formula; symmetry; case; theory; remark; 3D migration energy barrier E_m without zero-point correction [eV]; ZPE-corrected 3D migration barrier (ZPE from r2SCAN) [eV]
Ti2N; P42/mnm; B migration by the interstitial mechanism; RPBE on rescaled r2SCAN geometries; not checked against measurements; 2.48; 2.46
scandium trialuminide (Al3Sc); Pm-3m; diffusion of interstitial Br, resting state: Br_Al + kicked-out Al; PBEsol on rescaled r2SCAN geometries; "not checked against measurements; the small cell strains the saddle, raising its energy"; 1.13; 1.14